Relaxed structures from a DFT study of an N vacancy near the interface of Si3N4 on Si(111)

They can include metastable forms and reference structures, such as a clean host or a free molecule. Learned potentials proposed many of the starting structures, and made any amorphous part.

A periodic cell (H25N82Si172, charge +1), relaxed in r2SCAN:
279
Lattice="11.5491 0 0 0 13.3358 0 -0.9832 0.6514 26.3475" pbc="T T T"
Si 1.611 3.411 0.474
Si 7.432 6.515 0.48
Si 11.157 6.699 0.479
Si 3.632 6.941 0.591
Si 11.218 0.329 0.708
Si 5.275 3.605 0.726
Si 1.796 10.199 0.657
Si 5.71 10.243 0.744
Si 3.48 0.204 0.765
Si 9.334 10.247 0.929
Si 9.354 3.402 0.963
Si 7.494 0.193 1.137
Si 1.655 5.703 1.185
Si 11.331 9.012 1.275
Si 7.486 8.867 1.399
Si 5.449 5.767 1.548
Si 3.7 9.123 1.456
Si 1.566 12.411 1.484
Si 3.475 2.396 1.571
Si 7.274 2.487 1.596
Si 9.336 5.673 1.592
Si 5.46 12.438 1.562
Si 11.327 2.426 1.697
Si 9.437 12.434 1.797
Si 1.679 5.701 3.671
Si 11.334 9.025 3.725
Si 7.458 8.992 3.799
Si 3.646 9.068 3.816
Si 3.555 2.399 3.916
Si 7.396 2.43 3.937
Si 9.361 5.72 3.931
Si 5.519 5.755 3.905
Si 1.631 12.406 3.859
Si 5.487 12.429 3.899
Si 11.308 2.392 4.011
Si 9.431 12.402 4.078
Si 1.702 7.916 4.535
Si 3.57 4.627 4.639
Si 9.406 7.957 4.621
Si 3.574 11.285 4.611
Si 7.425 11.261 4.599
Si 1.668 1.265 4.742
Si 5.489 1.306 4.712
Si 9.336 1.314 4.746
Si 7.426 4.632 4.716
Si 11.325 4.636 4.65
Si 5.531 7.966 4.679
Si 11.336 11.22 4.686
Si 1.701 7.914 6.93
Si -0.251 4.61 7.016
Si 3.591 4.604 7.026
Si 9.385 7.943 6.984
Si 5.522 7.96 7.03
Si -0.228 11.273 7.026
Si 3.596 11.281 6.954
Si 7.418 11.282 6.974
Si 1.68 1.274 7.088
Si 5.516 1.296 7.062
Si 9.344 1.286 7.095
Si 7.448 4.619 7.059
Si 1.696 10.147 7.717
Si 9.356 10.177 7.71
Si 1.656 3.511 7.849
Si -0.229 6.828 7.752
Si 3.61 6.814 7.8
Si 7.442 6.844 7.79
Si 5.503 10.19 7.797
Si -0.259 13.513 7.844
Si 3.612 13.474 7.8
Si 5.534 3.517 7.867
Si 9.363 3.499 7.864
Si 7.409 13.492 7.864
Si 1.698 10.176 10.041
Si 9.356 10.174 10.033
Si -0.227 6.812 10.098
Si 7.422 6.825 10.138
Si 3.633 13.458 10.135
Si 1.645 3.51 10.225
Si 9.348 3.471 10.241
Si 3.633 6.783 10.168
Si 5.503 10.186 10.161
Si -0.251 13.543 10.216
Si 5.57 3.509 10.255
Si 7.404 13.48 10.259
Si -0.244 9.071 10.703
Si 3.61 2.354 10.83
Si 3.567 9.021 10.835
Si 7.451 9.059 10.835
Si 9.361 5.732 10.864
Si 1.697 12.387 10.886
Si 9.375 12.36 10.882
Si 1.688 5.748 10.996
Si -0.281 2.433 11.12
Si 5.554 5.724 11.11
Si 5.478 12.357 11.113
Si 7.447 2.341 11.165
Si -0.265 9.067 12.988
Si 3.597 2.342 13.126
Si 3.491 9.037 13.15
Si 9.364 5.787 13.181
Si 7.416 9.071 13.154
Si 9.387 12.33 13.204
Si 1.677 12.437 13.228
Si 1.778 5.789 13.38
Si 7.463 2.294 13.644
Si -0.306 2.55 13.556
Si 5.602 5.731 13.559
Si 5.413 12.31 13.557
Si 9.383 8.027 13.862
Si -0.198 11.232 13.888
Si 1.656 1.355 14.032
Si 5.452 8.093 14.005
Si 7.461 11.233 14.025
Si 3.646 4.477 14.071
Si 1.545 8.044 14.054
Si -0.244 5.008 14.189
Si 3.405 11.112 14.177
Si 9.525 1.042 14.305
Si 5.306 1.207 14.331
Si 7.64 4.644 14.33
H 7.646 11.023 15.496
N 9.719 8.205 15.576
N 5.427 8.752 15.626
N 0.133 11.183 15.639
N 1.925 1.465 15.749
N 3.523 3.887 15.685
H 7.132 2.106 15.811
N -0.525 5.837 15.807
N 1.074 8.405 15.787
N 3.018 10.446 15.843
H 9.43 9.107 15.944
N 9.815 13.537 15.87
N 8.095 4.788 16.028
N 4.75 1.224 16.066
H 6.253 8.512 16.17
Si 3.319 2.25 16.307
Si -0.391 7.583 16.295
Si 1.332 10.081 16.316
H 1.509 0.781 16.385
Si 9.729 4.984 16.628
Si 4.3 9.547 16.629
H -0.337 3.104 16.672
Si 10.926 12.349 16.664
N 7.135 2.225 16.825
N 10.246 3.35 16.86
Si 7.097 3.935 17.249
Si 8.729 13.315 17.206
Si 4.037 4.402 17.257
N 7.004 12.947 17.276
Si 5.916 1.122 17.362
N 5.635 4.643 17.506
H 8.211 7.836 17.483
H 3.331 7.481 17.563
H 3.532 12.394 17.566
H 2.036 5.498 17.747
N 9.621 11.848 17.676
N 0.609 13.017 17.736
N 3.696 8.41 17.787
N 5.204 10.431 17.827
N 3.241 2.904 17.887
N -0.658 8.131 18.016
N 1.041 10.368 18.026
N 2.999 5.579 18.062
N 9.612 5.799 18.136
Si 6.62 11.433 18.1
H 0.268 0.517 18.207
Si 9.594 2.706 18.299
N 9.335 1.02 18.435
Si 9.302 7.428 18.377
N 3.226 12.166 18.509
N 7.801 10.241 18.615
N 8.13 3.647 18.651
Si 1.553 11.925 18.697
H 10.106 5.367 18.908
N 5.102 1.418 18.996
Si 0.122 9.3 19.024
H 0.111 3.491 19.148
Si 4.538 8.54 19.229
Si 9.229 11.133 19.152
Si 4.445 11.215 19.261
Si 3.738 2.525 19.435
N -0.641 2.882 19.445
N 5.901 12.071 19.509
H 7.298 0.996 19.552
Si 3.196 5.537 19.756
Si 7.381 9.065 19.793
H 1.609 1.72 19.91
N 8.575 7.838 19.882
Si 8.678 0.633 19.954
N 10.407 10.143 20.006
Si 7.756 4.329 20.148
N 4.083 7.083 20.182
Si 5.594 13.61 20.166
N 4.067 4.107 20.295
N 6.477 5.513 20.323
N 4.163 9.821 20.322
N 8.57 12.281 20.312
N 1.265 8.979 20.351
N 1.513 11.965 20.431
N 2.423 1.95 20.477
N 1.733 6.151 20.564
Si 5.902 7.034 20.595
H 8.98 7.678 20.801
N 9.272 4.585 20.904
Si 2.32 7.734 20.873
Si 10.335 3.18 21.016
N 9.146 1.809 21.146
N 6.819 3.308 21.215
N 4.367 12.905 21.243
Si 5.495 4.362 21.261
N 7.156 9.853 21.267
Si 1.354 10.501 21.361
N 6.491 0.749 21.576
Si 2.755 12.525 21.616
N 0.372 3.951 21.746
Si 7.745 11.489 21.708
Si 10.22 10.04 21.775
Si 0.734 5.597 21.899
Si 7.602 1.998 21.959
Si 3.783 9.699 22.121
Si 2.057 1.966 22.194
N 6.248 7.385 22.244
N 2.713 10.948 22.346
N 2.846 8.244 22.405
Si 9.425 5.106 22.487
N -0.783 6.223 22.51
N 0.152 10.401 22.505
Si 6.553 8.982 22.642
N 9.127 11.112 22.576
Si 5.481 13.145 22.562
N 9.618 8.664 22.776
N 2.409 13.683 22.759
N 5.168 4.949 22.894
N 6.579 11.934 22.991
H 2.664 5.503 23.114
N 0.579 1.941 23.16
N 3.319 2.691 23.237
N 5.074 9.668 23.152
N 9.94 3.631 23.32
N 8.06 5.614 23.289
N 1.742 5.904 23.285
Si 6.415 6.1 23.434
Si 0.099 3.554 23.453
N 7.797 1.935 23.655
Si 10.526 7.475 23.661
Si 2.023 7.548 23.806
Si 8.928 9.897 23.8
Si 3.282 1.076 24.024
Si 4.364 3.833 24.028
N 4.945 13.902 24.002
N 0.473 8.217 24.127
N 7.301 9.551 24.124
Si 6.001 10.739 24.121
Si 0.221 9.955 24.178
Si 9.123 2.697 24.547
Si 6.351 1.524 24.552
Si 0.569 1.734 24.875
N 5.578 2.967 24.889
N 10.199 10.167 24.898
Si 8.367 5.741 24.99
H 3.952 7.986 25.001
H 2.051 11.219 24.973
N 0.616 3.52 25.129
N 9.711 6.887 25.131
H 6.25 3.647 25.242
N 6.728 6.449 25.172
N 3.005 7.673 25.193
N 10.34 1.493 25.32
H 3.333 5.548 25.34
N 1.153 10.853 25.262
H 10.153 11.086 25.321
H 5.006 12.34 25.278
N 2.142 1.014 25.37
N 3.856 4.684 25.409
N 5.13 11.338 25.428
N 8.558 4.067 25.552
H 7.688 13.331 25.594
N 7.061 0.749 25.845
H 8.17 11.286 25.836

A periodic cell (H25N82Si172, charge +1), relaxed in r2SCAN:
279
Lattice="11.5491 0 0 0 13.3358 0 -0.9832 0.6514 26.3475" pbc="T T T"
Si 1.609 3.404 0.482
Si 7.426 6.522 0.465
Si 11.146 6.699 0.469
Si 3.616 6.937 0.577
Si 11.22 0.324 0.719
Si 5.273 3.611 0.703
Si 1.792 10.196 0.66
Si 5.688 10.233 0.731
Si 3.486 0.203 0.766
Si 9.326 10.25 0.926
Si 9.346 3.398 0.984
Si 7.492 0.196 1.138
Si 1.643 5.7 1.18
Si 11.322 9.012 1.271
Si 7.476 8.871 1.388
Si 5.441 5.77 1.532
Si 3.688 9.113 1.459
Si 1.57 12.41 1.486
Si 3.479 2.397 1.567
Si 7.262 2.489 1.598
Si 9.325 5.676 1.588
Si 5.462 12.43 1.555
Si 11.324 2.423 1.708
Si 9.433 12.434 1.799
Si 1.671 5.7 3.666
Si 11.326 9.023 3.722
Si 7.45 8.991 3.792
Si 3.638 9.064 3.817
Si 3.555 2.398 3.913
Si 7.387 2.428 3.938
Si 9.353 5.72 3.927
Si 5.512 5.755 3.892
Si 1.63 12.405 3.859
Si 5.483 12.423 3.893
Si 11.305 2.389 4.019
Si 9.425 12.4 4.079
Si 1.693 7.913 4.534
Si 3.564 4.628 4.633
Si 11.317 4.635 4.649
Si 9.398 7.957 4.617
Si 3.569 11.281 4.61
Si 7.42 11.258 4.599
Si 1.668 1.264 4.743
Si 5.483 1.299 4.711
Si 9.33 1.312 4.747
Si 7.418 4.632 4.71
Si 5.525 7.963 4.675
Si 11.332 11.22 4.683
Si 1.693 7.912 6.929
Si -0.257 4.61 7.015
Si 3.586 4.604 7.02
Si 9.379 7.943 6.98
Si 5.516 7.958 7.027
Si -0.232 11.273 7.022
Si 3.589 11.278 6.954
Si 7.412 11.279 6.974
Si 1.677 1.273 7.089
Si 5.511 1.291 7.06
Si 9.338 1.284 7.097
Si 7.442 4.618 7.053
Si 1.688 10.145 7.718
Si 9.354 10.176 7.706
Si 1.651 3.512 7.846
Si -0.236 6.828 7.753
Si 3.602 6.811 7.798
Si 7.436 6.842 7.786
Si 5.495 10.187 7.796
Si -0.263 13.512 7.843
Si 3.608 13.47 7.801
Si 5.528 3.514 7.859
Si 9.357 3.499 7.862
Si 7.404 13.489 7.865
Si 1.687 10.174 10.043
Si 9.355 10.174 10.028
Si -0.233 6.811 10.1
Si 7.417 6.824 10.134
Si 3.629 13.456 10.136
Si 1.642 3.512 10.222
Si 5.565 3.505 10.246
Si 9.343 3.471 10.238
Si 3.624 6.78 10.166
Si 5.493 10.183 10.161
Si -0.254 13.542 10.216
Si 7.398 13.476 10.26
Si -0.253 9.068 10.715
Si 3.606 2.353 10.827
Si 3.555 9.018 10.836
Si 7.447 9.061 10.821
Si 9.355 5.732 10.864
Si 1.693 12.385 10.888
Si 9.371 12.359 10.881
Si 1.68 5.747 11.002
Si -0.284 2.434 11.114
Si 5.547 5.72 11.099
Si 5.471 12.353 11.117
Si 7.442 2.34 11.159
Si -0.278 9.063 13.004
Si 3.595 2.341 13.122
Si 7.405 9.077 13.135
Si 9.354 5.791 13.182
Si 3.469 9.029 13.151
Si 9.384 12.327 13.203
Si 1.676 12.434 13.231
Si 1.769 5.789 13.391
Si -0.305 2.555 13.549
Si 5.592 5.728 13.542
Si 7.463 2.291 13.636
Si 5.402 12.303 13.561
Si 9.358 8.031 13.87
Si -0.199 11.232 13.889
Si 1.656 1.355 14.031
Si 5.444 8.087 13.974
Si 7.454 11.233 14.023
Si 3.64 4.474 14.073
Si 1.524 8.038 14.077
Si -0.257 5.016 14.197
Si 3.395 11.097 14.189
Si 9.532 1.046 14.29
Si 5.303 1.203 14.328
Si 7.627 4.644 14.319
H 7.644 11.018 15.494
N 9.66 8.21 15.601
N 5.442 8.742 15.587
N 0.142 11.188 15.638
N 1.928 1.466 15.746
N 3.529 3.885 15.685
H 7.1 2.139 15.782
N -0.555 5.861 15.819
N 1.033 8.402 15.813
N 3.013 10.406 15.847
H 9.393 9.131 15.943
N 9.846 13.557 15.858
N 8.076 4.806 16.021
N 4.754 1.229 16.064
H 6.264 8.481 16.128
Si 3.323 2.251 16.307
Si -0.439 7.596 16.307
Si 1.327 10.075 16.328
H 1.518 0.781 16.384
H -0.319 3.168 16.645
Si 9.698 5.003 16.621
Si 4.349 9.55 16.621
Si -0.598 12.365 16.658
N 7.138 2.25 16.796
N 10.261 3.386 16.847
Si 7.094 3.941 17.244
N 7.037 13.009 17.248
Si 8.76 13.348 17.191
Si 4.029 4.405 17.264
Si 5.927 1.154 17.355
N 5.631 4.638 17.513
H 8.081 7.844 17.523
H 3.458 7.493 17.559
H 3.515 12.386 17.565
H 2.019 5.494 17.679
N 5.237 10.552 17.697
N 9.644 11.875 17.671
N 0.632 13.021 17.734
N 3.85 8.406 17.807
N 3.246 2.896 17.887
N 2.966 5.567 18.036
N 1.011 10.365 18.033
Si 6.619 11.514 18.028
N 9.532 5.82 18.14
N 10.796 8.161 18.051
H 0.294 0.523 18.205
Si 9.634 2.711 18.278
N 9.376 1.033 18.425
Si 9.218 7.445 18.354
N 7.813 10.317 18.546
N 3.222 12.135 18.505
N 8.158 3.613 18.628
Si 1.552 11.916 18.706
H 10.122 5.44 18.874
N 5.121 1.438 18.998
Si 0.086 9.316 19.047
H 0.149 3.504 19.14
Si 9.232 11.181 19.148
Si 4.474 11.169 19.183
Si 3.752 2.552 19.44
N -0.608 2.896 19.425
Si 4.522 8.38 19.352
H 7.321 1.045 19.529
N 5.9 12.082 19.475
Si 3.119 5.572 19.745
Si 7.228 9.258 19.716
Si 8.687 0.664 19.937
H 1.627 1.737 19.905
N 8.381 7.791 19.96
N 10.344 10.133 20.015
Si 7.791 4.225 20.142
N 3.82 7.104 20.188
Si 5.587 13.604 20.158
N 4.066 4.154 20.269
N 6.575 5.472 20.252
N 4.22 9.799 20.29
N 8.582 12.316 20.307
N 1.219 8.991 20.354
N 1.507 11.963 20.438
N 2.434 1.974 20.48
N 1.589 6.126 20.533
Si 6.784 7.057 20.528
Si 2.259 7.698 20.843
H 8.975 7.929 20.795
N 9.28 4.556 20.914
Si 10.368 3.177 20.996
N 9.156 1.83 21.137
N 6.783 3.295 21.216
Si 5.495 4.431 21.217
N 7.168 9.927 21.248
N 4.374 12.952 21.247
Si 1.367 10.489 21.368
N 6.546 0.703 21.559
Si 2.769 12.523 21.608
Si 7.741 11.561 21.72
N 0.343 3.935 21.764
Si 10.218 10.095 21.79
Si 0.683 5.59 21.893
Si 7.604 1.997 21.958
Si 3.788 9.653 22.085
Si 2.066 1.964 22.194
N 6.503 7.387 22.175
N 2.753 10.938 22.317
N 2.772 8.256 22.39
Si 9.429 5.066 22.507
N -0.827 6.227 22.505
N 0.157 10.436 22.514
Si 6.599 8.998 22.614
N 9.12 11.164 22.592
Si 5.483 13.164 22.562
N 9.602 8.701 22.761
N 2.422 13.68 22.759
N 5.176 5.006 22.861
N 6.539 11.924 23.001
H 2.617 5.492 23.106
N 5.083 9.582 23.126
N 0.591 1.932 23.17
N 3.326 2.704 23.229
N 8.056 5.544 23.307
N 1.698 5.898 23.279
N 9.948 3.628 23.37
Si 6.444 6.108 23.415
Si 0.102 3.541 23.471
Si 10.495 7.485 23.65
N 7.807 1.929 23.652
Si 1.988 7.549 23.788
Si 8.921 9.937 23.805
Si 3.29 1.087 24.023
Si 4.377 3.862 23.997
N 4.956 13.927 24.001
N 0.44 8.221 24.123
N 7.301 9.572 24.114
Si 5.962 10.71 24.103
Si 0.216 9.959 24.181
Si 6.356 1.546 24.551
Si 9.124 2.688 24.569
Si 0.578 1.722 24.884
N 5.599 3.004 24.856
N 10.196 10.186 24.9
Si 8.361 5.722 25
H 3.921 7.977 24.979
H 2.063 11.195 24.984
N 0.627 3.504 25.145
N 9.69 6.89 25.123
H 6.273 3.681 25.21
N 6.729 6.462 25.155
N 2.973 7.671 25.179
N 10.344 1.483 25.332
H 3.325 5.556 25.322
N 1.156 10.845 25.267
H 10.157 11.106 25.323
H 4.968 12.313 25.252
N 2.155 1.008 25.372
N 3.861 4.699 25.385
N 5.069 11.307 25.397
N 8.547 4.054 25.577
H 7.682 13.35 25.59
N 7.066 0.774 25.848
H 8.16 11.295 25.834

A periodic cell (H25N82Si172, charge +1), relaxed in r2SCAN:
279
Lattice="11.5491 0 0 0 13.3358 0 -0.9832 0.6514 26.3475" pbc="T T T"
Si 1.594 3.376 0.502
Si 7.422 6.529 0.45
Si 11.136 6.681 0.482
Si 3.606 6.885 0.642
Si 11.234 0.309 0.704
Si 5.269 3.572 0.713
Si 1.827 10.168 0.667
Si 3.505 0.191 0.759
Si 5.703 10.232 0.789
Si 9.345 10.236 0.938
Si 9.33 3.397 0.988
Si 7.509 0.193 1.139
Si 1.62 5.67 1.223
Si 11.341 8.994 1.269
Si 7.49 8.858 1.406
Si 5.457 5.734 1.54
Si 3.708 9.083 1.476
Si 1.587 12.393 1.468
Si 3.469 2.377 1.586
Si 7.254 2.474 1.606
Si 9.309 5.67 1.595
Si 5.474 12.433 1.582
Si 11.303 2.401 1.71
Si 9.446 12.422 1.793
Si 1.656 5.676 3.691
Si 11.329 9.006 3.72
Si 3.64 9.044 3.83
Si 7.456 8.976 3.804
Si 1.633 12.387 3.847
Si 3.547 2.375 3.926
Si 7.378 2.414 3.946
Si 5.513 5.733 3.899
Si 9.345 5.708 3.933
Si 5.488 12.417 3.913
Si 11.296 2.372 4.021
Si 9.427 12.388 4.074
Si 1.691 7.896 4.539
Si 3.56 4.607 4.635
Si 9.403 7.942 4.623
Si 7.425 11.245 4.602
Si 3.57 11.267 4.611
Si 1.658 1.242 4.744
Si 5.478 1.287 4.726
Si 9.322 1.296 4.748
Si 7.416 4.616 4.721
Si 11.302 4.616 4.66
Si 5.529 7.944 4.678
Si 11.333 11.205 4.671
Si 1.689 7.898 6.927
Si 3.582 4.582 7.017
Si 11.283 4.592 7.022
Si 5.515 7.942 7.026
Si 9.381 7.929 6.982
Si -0.234 11.262 7.008
Si 3.586 11.264 6.954
Si 7.414 11.265 6.974
Si 1.668 1.252 7.091
Si 5.505 1.271 7.069
Si 9.331 1.268 7.097
Si 7.438 4.601 7.061
Si 1.681 10.133 7.709
Si 9.358 10.164 7.7
Si 1.646 3.493 7.842
Si -0.238 6.812 7.753
Si 3.598 6.793 7.782
Si 7.437 6.829 7.782
Si 5.495 10.173 7.79
Si -0.273 13.495 7.845
Si 3.6 13.454 7.807
Si 5.523 3.492 7.856
Si 9.351 3.48 7.868
Si 7.401 13.472 7.871
Si 1.677 10.164 10.03
Si 9.36 10.162 10.019
Si -0.235 6.797 10.096
Si 3.618 6.761 10.142
Si 7.418 6.813 10.124
Si 3.618 13.44 10.143
Si 1.636 3.496 10.216
Si 5.561 3.474 10.233
Si 9.338 3.455 10.241
Si 5.493 10.17 10.152
Si -0.268 13.526 10.219
Si 7.393 13.46 10.266
Si -0.254 9.052 10.716
Si 3.596 2.338 10.831
Si 3.546 9.002 10.794
Si 7.454 9.055 10.806
Si 9.352 5.718 10.853
Si 9.36 12.338 10.893
Si 1.678 12.372 10.889
Si 1.678 5.733 10.99
Si -0.286 2.418 11.113
Si 5.543 5.69 11.051
Si 5.465 12.336 11.117
Si 7.44 2.324 11.165
Si -0.279 9.043 13.007
Si 3.587 2.329 13.127
Si 3.453 8.999 13.098
Si 7.413 9.058 13.118
Si 9.35 5.782 13.166
Si 9.367 12.303 13.221
Si 1.649 12.428 13.232
Si 1.763 5.775 13.375
Si -0.305 2.547 13.543
Si 5.586 5.683 13.466
Si 7.465 2.276 13.645
Si 5.378 12.286 13.562
Si 5.442 8.023 13.85
Si 9.359 8.016 13.878
Si -0.213 11.209 13.9
Si 1.65 1.349 14.047
Si 7.424 11.21 14.03
Si 3.631 4.471 14.062
Si 1.518 8.014 14.081
Si 3.364 11.067 14.139
Si -0.261 5.011 14.184
Si 9.54 1.033 14.285
Si 5.298 1.193 14.323
Si 7.616 4.649 14.301
N 5.399 8.531 15.497
H 7.591 10.995 15.527
N 9.65 8.191 15.599
N 3.532 3.919 15.689
N 0.131 11.161 15.65
N 1.926 1.49 15.763
H 7.038 2.302 15.776
N -0.557 5.857 15.784
N 1.018 8.368 15.815
N 2.984 10.328 15.767
N 9.879 13.549 15.853
N 8.029 4.892 15.997
H 9.3 9.063 15.984
N 4.739 1.245 16.052
H 6.009 8.001 16.116
Si 3.326 2.286 16.309
Si -0.464 7.583 16.339
Si 1.323 10.034 16.313
H 1.455 0.87 16.421
Si 4.399 9.512 16.456
H -0.406 3.179 16.6
Si 9.665 5.05 16.583
Si 10.922 12.323 16.669
N 7.057 2.404 16.79
N 10.17 3.402 16.776
N 7.076 13.154 17.127
N 5.252 10.833 17.173
Si 8.796 13.389 17.177
Si 5.924 1.243 17.326
Si 7.049 4.079 17.258
Si 4.007 4.468 17.27
H 3.325 12.555 17.33
H 3.57 7.564 17.449
N 5.594 4.8 17.532
H 8.107 7.94 17.575
H 1.973 5.567 17.707
N 4.027 8.427 17.749
Si 6.698 11.579 17.672
N 9.578 11.866 17.676
N 0.553 13.013 17.777
N 3.291 2.925 17.891
N 1.039 10.358 18.029
N 2.923 5.59 18.06
N 9.552 5.871 18.078
N 10.804 8.168 18.068
H 0.174 0.495 18.248
Si 9.568 2.779 18.241
N 3.165 12.226 18.282
N 9.363 1.084 18.408
Si 9.18 7.48 18.46
N 8.117 3.698 18.634
N 7.639 10.415 18.614
Si 4.458 11.225 18.667
Si 1.538 11.922 18.674
H 10.095 5.451 18.825
N 5.137 1.433 19.003
H 0.11 3.587 19.04
Si 0.091 9.318 19.044
Si 9.142 11.138 19.164
N -0.629 2.964 19.34
Si 4.803 8.221 19.27
N 5.899 12.076 19.272
Si 3.787 2.592 19.45
H 7.325 1 19.488
Si 3.117 5.627 19.762
N 4.79 9.895 19.772
Si 8.71 0.678 19.929
H 1.667 1.765 19.885
Si 6.441 10.436 19.894
N 8.465 7.631 20.023
N 10.364 10.161 20.019
Si 5.667 13.597 20.135
Si 7.763 4.312 20.163
N 3.776 7.198 20.17
N 4.07 4.198 20.275
N 1.287 9.024 20.349
N 6.589 5.554 20.351
Si 6.809 7.228 20.389
N 1.655 11.939 20.411
N 8.616 12.343 20.364
N 2.475 1.961 20.472
N 1.597 6.164 20.59
Si 10.376 3.215 20.92
N 9.275 4.556 20.925
H 9.045 7.611 20.858
Si 2.29 7.728 20.865
N 9.185 1.858 21.107
N 6.762 3.303 21.207
Si 5.509 4.503 21.221
Si 1.419 10.48 21.335
N 4.521 12.889 21.266
N 7.13 10.172 21.373
N 6.653 0.663 21.542
Si 2.903 12.496 21.583
N 0.31 3.931 21.727
Si 10.262 10.084 21.792
Si 7.638 2.041 21.937
Si 0.645 5.584 21.876
Si 7.884 11.706 21.891
N 6.507 7.502 22.144
Si 2.116 1.943 22.181
N 2.84 10.869 22.26
Si 9.428 5.073 22.511
N -0.84 6.251 22.496
N 2.729 8.149 22.534
N 0.235 10.392 22.511
Si 6.628 9.078 22.645
Si 5.583 13.192 22.604
N 9.263 11.209 22.665
N 2.507 13.65 22.734
N 9.639 8.734 22.801
Si 3.629 9.54 22.754
N 5.166 5.069 22.865
N 0.65 1.945 23.163
N 3.363 2.71 23.209
H 2.537 5.364 23.151
N 6.681 12.048 23.192
N 8.049 5.567 23.294
N 1.619 5.772 23.327
Si 6.455 6.202 23.344
N 5.137 9.644 23.318
N 9.983 3.683 23.426
Si 0.133 3.556 23.462
N 7.851 1.952 23.634
Si 10.472 7.477 23.669
Si 1.909 7.394 23.902
Si 9.004 9.967 23.851
N 5.008 0.657 24.001
Si 3.337 1.101 24.015
Si 4.407 3.887 23.98
N 7.382 9.624 24.146
N 0.425 8.178 24.191
Si 0.263 9.93 24.191
Si 6.095 10.795 24.237
Si 6.403 1.613 24.551
Si 9.152 2.713 24.576
N 5.677 3.091 24.824
Si 0.614 1.728 24.879
Si 8.331 5.73 24.987
H 3.892 7.253 25.049
N 10.271 10.197 24.951
H 2.009 11.375 24.972
H 6.377 3.77 25.122
N 6.715 6.499 25.131
N 9.673 6.881 25.136
N 0.662 3.491 25.156
N 2.944 7.563 25.238
N 10.371 1.486 25.325
N 1.24 10.791 25.269
H 10.253 11.131 25.344
N 2.192 0.993 25.356
N 3.789 4.614 25.394
H 2.91 5.114 25.384
H 5.074 12.386 25.381
N 5.125 11.373 25.481
N 8.521 4.064 25.583
H 7.697 13.395 25.572
H 8.188 11.296 25.847
N 7.103 0.831 25.852
